Computed values

Si on the Ga site (SiGa) in Mo2Ga2C (P63/mmc, No. 194) (1 of 16 replaced) was studied in SOGGA, where its electronic density of states near the Fermi level (within about 0.4 eV) equals 0.418 states/eV per atom. Within PBEsol, a neutral Ni vacancy (VNi) in NiCu3 (I4/mmm, No. 139) (simulation box of 32 atoms) is found to have an electronic density of states near the Fermi level (within about 0.4 eV) of 0.562 states/eV per atom. Within HISS, Si substituting for Pt in PtMn (P4/mmm) (1 in 16) (remark: doubtful: the run may have ended in a false, metastable or unconverged electronic or spin state) is found to have an electronic density of states near the Fermi level (within about 0.4 eV) of 0.252 states/eV per atom and a maximum local spin moment of 4.348 μB. Pt substituting for Rh (site 4 of 4) in ScNb2Rh9 (P4/mmm) (11.1% Pt) was studied in r²SCAN+SOC, where its electronic density of states near the Fermi level (within about 0.4 eV) equals 0.685 states/eV per atom.